DFT results

rev-vdW-DF2 run on the reaction HCOOH* + O* → HCOO* + OH* on Mo(110) precovered with 10.7 O per nm², 1.12 nm² cell (remark: the layer has a lower arrangement that the search missed) finished: r(O···H) of the scissile bond in the transition structure = 1.30 Å, length of the forming H-O bond in the transition state = 1.16 Å, magnitude of the imaginary vibrational wavenumber at the saddle point, slab kept rigid = 507 cm^-1, Bader charge on the adsorbate in the transition state (net) = -1.15 e, ZPE correction to E_a,fwd = -0.11 eV